At the LAK on r²SCAN geometries level, an O atom (bonded to 4 In; 3.11 Å from the defect) at an O vacancy holding one H (charge +1; as H on metal; the missing O was bonded to 4 In; nearest metals In at 2.0 Å, In at 2.3 Å, In at 2.6 Å, In at 2.7 Å and Ga at 3.4 Å) in amorphous mixed oxide of indium, gallium and zinc in the atomic proportions 10:1:1 (remark: such values missed their lab check; a learned potential made the glass) shows a quadrupole coupling C_Q of ¹⁷O of 3.11 MHz.
At the LAK on r²SCAN geometries level, an O atom (bonded to 4 Zn; 3.31 Å from the defect) at an O vacancy holding one H (charge -1; as H on metal; the missing O was bonded to 2 In and 2 Zn; nearest metals Zn at 1.6 Å, In at 1.9 Å, Zn at 2.3 Å, In at 2.8 Å and Zn at 3.5 Å) in amorphous mixed oxide of indium, gallium and zinc in the atomic proportions 1:1:2 (remark: such values missed their lab check; a learned potential made the glass; metals trap two of the electrons, and in HSE06 such forms are almost never as stable as charge +1) shows a quadrupole coupling C_Q of ¹⁷O of 1.78 MHz.
According to LAK on r²SCAN geometries, an O atom (bonded to 3 In and 1 Zn; 2.87 Å from the defect) at interstitial H (charge +1; as a hydroxyl; nearest metals Zn at 2.4 Å, Zn at 2.4 Å, In at 2.5 Å, Ga at 2.6 Å and Ga at 2.9 Å) in amorphous InGaZnO4 (cooled at 3 K/ps) (remark: such values missed their lab check; a learned potential made the glass; includes a lasting rearrangement of the glass) has a quadrupole coupling C_Q of ¹⁷O of 0.77 MHz.
According to LAK on r²SCAN geometries, an O atom (bonded to 1 In and 2 Ga; 3.28 Å from the defect) at an O vacancy (charge +2; the missing O was bonded to 2 In and 1 Ga; nearest metals In at 2.1 Å, In at 2.7 Å, Ga at 3.0 Å, Ga at 3.1 Å and Ga at 3.2 Å) in amorphous In-Ga-O with In:Ga = 1:1 (remark: such values missed their lab check; a learned potential made the glass; includes a lasting rearrangement of the glass) has a quadrupole coupling C_Q of ¹⁷O of 5.81 MHz.
At the r2SCAN level, an O atom (bonded to 2 In and 1 Ga; 3.67 Å from the defect) at interstitial H (charge -1; as a hydroxyl; nearest metals Zn at 2.1 Å, Zn at 2.3 Å, Ga at 2.3 Å, In at 2.7 Å and In at 3.0 Å) in amorphous mixed oxide of indium, gallium and zinc in the atomic proportions 2:1:1 (remark: such values missed their lab check; a learned potential made the glass; it may ionize in a larger cell; metals trap two of the electrons, and in HSE06 such forms are almost never as stable as charge +1) shows a quadrupole coupling C_Q of ¹⁷O of -3.47 MHz and a field-gradient asymmetry η of 0.88.
At the r2SCAN level, an O atom (bonded to 3 In at 2.08 to 2.18 Å) in amorphous mixed oxide of indium, gallium and zinc in the atomic proportions 2:3:1 (defect-free, quenched sample 1) (remark: such values missed their lab check; a learned potential made the glass) shows a quadrupole coupling C_Q of ¹⁷O of -4.41 MHz and a field-gradient asymmetry η of 0.76.
According to r2SCAN, an O atom (bonded to 3 Ga; 2.75 Å from the defect) at an O vacancy holding two H (charge +2; as one H on metal and a hydroxyl; the missing O was bonded to 2 Ga and 1 Zn; nearest metals Ga at 1.7 Å, Zn at 1.9 Å, Ga at 2.5 Å, Ga at 3.1 Å and In at 3.5 Å) in amorphous mixed oxide of indium, gallium and zinc in the atomic proportions 1:3:2 (remark: such values missed their lab check; a learned potential made the glass) has a quadrupole coupling C_Q of ¹⁷O of 5.55 MHz and a field-gradient asymmetry η of 0.14.
According to r2SCAN, an O atom (neighbours In at 2.04 Å (which has 5 O), In at 2.11 Å (5 O), In at 2.15 Å (6 O); 2.53 Å from the defect) at an O vacancy holding two H (charge 0; as two H on metals; the missing O was bonded to 3 In and 1 Ga; nearest metals Ga at 1.8 Å, In at 2.3 Å, In at 2.7 Å, In at 2.7 Å and In at 3.4 Å) in amorphous mixed oxide of indium, gallium and zinc in the atomic proportions 3:1:1 (remark: such values missed their lab check; a learned potential made the glass) has a quadrupole coupling C_Q of ¹⁷O of 5.72 MHz and a field-gradient asymmetry η of 0.37.